Simulation summary

| Crystal | Symmetry | System | Method | Remark | Result |
|---|---|---|---|---|---|
| tetragonal P42/nmc phase of HfO₂ with La (12.5% of cation sites) and Si (6.25% of cation sites), charge-balanced by vacancies on 3.12% of the O sublattice | - | cell and ions relaxed to zero stress, single Hf₂₆La₄Si₂O₆₂ SQS cell | r²SCAN | not checked against measurements; the tetragonal cell is distorted, and is tetragonal only on average | average ion-clamped dielectric constant ε_∞ 4.52 |
| magnesium aluminate spinel | Fd-3m | manganese-on-aluminum substitution | HSE | - | nearest-neighbor Mn-O distance (charge state +1) 1.89 Å; Δr(Mn) from the lattice site, q = +1 0.00 Å; nearest-neighbor Mn-O distance (charge state -1) 2.12 Å; Δr(Mn) from the lattice site, q = -1 0.00 Å |
| InGaZnO4 (R3m) with Tl on 11.1% of the Zn sites (1.4×10²¹ cm⁻³) | - | crystal with Ga and Zn in separate layers, periodic array of neutral dopants, at the undoped r2SCAN lattice, no spin-orbit coupling | HSE06 on r2SCAN geometries | not checked against measurements | energy shift upon doping of the lowest majority-spin level of the split conduction band minimum -0.534 eV; spectral weight of the lowest sublevel of the split conduction band edge (majority spin) 86 %; energy shift upon doping of the second-lowest majority-spin level of the split conduction band minimum 1.517 eV; SW of the second-lowest conduction-band-edge sublevel, majority spin 13 % |
| La substituting for W in amorphous Ni₅₅W₄₅ | - | averaged over the different sites | r²SCAN | not checked against measurements; a learned potential made the glass; only 1 site gave a value | substitution energy relative to bulk La and bulk W 1.50 eV |
| Re atom inserted into amorphous Ru₅₀Zr₅₀ | - | relaxed from the largest voids, site-averaged | RPBE on r2SCAN geometries | the same calculation in r2SCAN missed its lab check; a learned potential made the glass; single hops understate the barrier to diffusion | lowest single-hop migration barrier 0.99 eV |
| beta-gallium(III) oxide | - | molybdenum-on-gallium substitution, charge +1, spin 1, on the Ga site with 6 O at a mean 2.00 Å, about C1 symmetry, nucleus: Ga with 6 O at 1.92 to 2.08 Å, 3.09 Å from the atom with the most spin | HSE | the isotropic part lacks core polarization | smallest-magnitude principal value of the ⁶⁹Ga hyperfine tensor 72.6 MHz; gallium-69 hyperfine parameter along the principal axis of second-strongest coupling 72.9 MHz; largest-magnitude principal value of the ⁶⁹Ga hyperfine tensor 77.6 MHz |
| wurtzite aluminum nitride | - | palladium-on-aluminum substitution, charge 0, spin 3/2, about C3v symmetry, nucleus: Al with 4 N at 1.89 to 1.91 Å, 4.98 Å from the atom with the most spin | DD-PBE0 on HSE06 geometries | - | ²⁷Al quadrupolar coupling constant 2.46 MHz; net spin within the atom's Voronoi cell 0.003 electrons |
| a C vacancy near the interface of SiO2 on 4H-SiC(1-100) | - | 0.2 Å into the 4H-SiC from interface 1, at a site bonded to 1 O + 3 Si | HISS | one site in one model; shallow levels aren't counted; the defect moves or rebonds away from this site; its rebonding leaves an atom further out short of a bond | thermodynamically stable charge state with E_F at the 4H-SiC valence band maximum 1 e; equilibrium defect charge with E_F aligned to the bottom of the conduction band of 4H-SiC 0.00 e |